First-principles data

We ran r2SCAN with HSE06 band edges on Au substituting for Hf in ordered Hf0.5Zr0.5O2 [P21, #4] (chemically ordered alloy) and found that its zero phonon line (hole capture at charge -2) is 3.01 eV, its relaxation energy (hole capture at charge -2) is 1.04 eV, its mean phonon energy (hole capture at charge -2) is 60 meV, its lower bound on the Huang Rhys factor (hole capture at charge -2) is 17.3, its classical barrier to nonradiative capture (hole capture at charge -2) is 0.93 eV and its emission width at 300 K (hole capture at charge -2) is 0.65 eV.
We ran HSE06 on As substituting for Al in tetragonal ordered Ga0.5Al0.5Sb [P-4m2, #115] (chemically ordered alloy) and found that its zero phonon line (hole capture at charge 0) is 0.60 eV, its relaxation energy (hole capture at charge 0) is 0.09 eV, its emission peak if radiative (hole capture at charge 0) is 0.52 eV and its emission width at 300 K (hole capture at charge 0) is 0.16 eV.